Compound & Symmetry & Functional & Result \\
\hline
Rh2SnGe & Pmmn & r2SCAN & Rh 4d partial density of states at the Fermi level per eV per Rh atom 0.28; Sn 5s partial density of states at the Fermi level per eV per Sn atom 0.039; Sn 5p partial density of states at the Fermi level per eV per Sn atom 0.23; Ge 4s partial density of states at the Fermi level per eV per Ge atom 0.054; Ge 4p partial density of states at the Fermi level per eV per Ge atom 0.19 \\
Sc$_2$Au$_4$Zn$_3$ & C2/m, no. 12 & r2SCAN & Sc 3d partial density of states at the Fermi level per eV per Sc atom 0.96; Au 5d partial density of states at the Fermi level per eV per Au atom 0.077; Zn 3d partial density of states at the Fermi level per eV per Zn atom 0.006 \\